Q: What does PBEsol give for a neutral Ta_i center in orthorhombic tantalum(V) oxide (Cmmm) (28-atom supercell, Ta-rich conditions)?
A: The ΔEf is 2.52 eV.